Simulation summary

Ba6HfTiO10 (I-42m, No. 121) was studied in SevenNet-0 (machine-learned potential) (remark: doubtful: the cell and its end members may not have kept one structure), where its mixing enthalpy with respect to I4/mcm Ba3TiO5 and I4/mcm Ba3HfO5 equals 3.656 meV atom⁻¹.